Task: estimate the r2SCAN result for LaY$_2$PuO$_8$ [Cmmm].
Answer: electron density of states mass 14 m_e, effective density of conduction states at 300 K 1.4e+21 per cm³, distance to the next conduction band of its spin 0.00 eV, hole mass 1.0 m_e, hole density of states mass 4.3 m_e and effective density of valence states at 300 K 2.3e+20 per cm³

Task: estimate the r2SCAN+rVV10 result for Ba2AuBi2 [C2/m].
Answer: interband ε2 (3 eV) 9.8 and interband ε2 (5 eV) 6.9

Q: What does r2SCAN give for CeFe2Si2 [I4/mmm]?
A: The mean Bader charge (Ce) is 1.45 e, the mean Bader charge (Fe) is 0.10 e and the mean Bader charge (Si) is -0.82 e.

Q: What does r2SCAN give for K$_2$Zn$_6$O$_7$ [P4$_2$/mnm]?
A: The electron density of states mass is 0.28 m_e, the effective density of conduction states at 300 K is 3.7e+18 per cm³, the distance to the next conduction band is 1.50 eV, the hole mass is 2.6 m_e, the hole density of states mass is 5.7 m_e and the effective density of valence states at 300 K is 3.5e+20 per cm³.